rock salt AlN with Be on 2.08% of the cation sites and O on 2.08% of the anion sites (stress-free, one quasi-random Al47BeN47O cell) was studied in r2SCAN+rVV10, where its volume per cation site equals 16.37 Å^3.
Within r2SCAN+rVV10, Be-doped tetragonal (P42/nmc) Hf0.5Zr0.5O2 with Be on 9.38% of cation sites and compensating vacancies on 4.69% of O sites (fully relaxed Zr15Hf14Be3O61 supercell, one special quasi-random structure) is found to have a volume per cation site of 32.89 Å^3.